compound; space group; system; functional; result
Ga3Al2P3Sb2; R3m; -; PBEsol; "ρ 4.230 g/cm^3; average nearest-neighbor distance ⟨dNN⟩ 2.417 angstrom; cell parameter a 4.044 angstrom; cell parameter along the c axis 49.86 angstrom; average nearest-neighbor distance at the 4-coordinate P site 2.419 angstrom"
CSi9; I-4; -; GFN1-xTB (tight binding); "transverse elastic wave velocity in the polycrystal 4.890 km s⁻¹; elastic-constant Debye temperature TD 604.9 K"
ordered BiTe0.25Se0.75; R-3m, No. 166; (0001) biaxial strain, ε∥ = +2%, ε⊥ = 0; PBEsol; "DOS within ~0.2 eV of EF 0.557 states/eV per atom; energy relative to the unstrained structure 11.01 meV/atom; average of the two in-plane principal stresses (tension taken as positive) 2.991 GPa"
Ni2Mn3O8; Cmce, No. 64; -; PBE+U; formation energy per atom -1.59 eV atom⁻¹
InScO3; P6_3/mmc, No. 194; -; PBEsol; static εr 16.2
Ca4PdO6; R-3c; -3.6% biaxial strain in the (0001) plane; r2SCAN; lattice strain perpendicular to the (0001) planes 2.348 %
NbHfSTe3; P3m1, No. 156; same cell size and shape as NbReSTe3; LAK; computed band gap 0.00 eV
GeSb2S2Te2; Cm; -; mBJ; computed min. direct gap 0.251 eV